First-principles data

We ran r2SCAN+rVV10 on initially bare Al(111), after adsorbing 10.9 N per nm² (0.83 nm² cell) (remark: a rebuilt layer, which a real surface needn't reach) and found that its ⟨d(Al–Al)⟩ of the intact back bonds before modification for surface Al bonded to 1 of the added N atoms is 2.834 Å and its final mean length of surviving Al–Al back bonds at surface Al coordinated by 1 added N is 2.867 Å.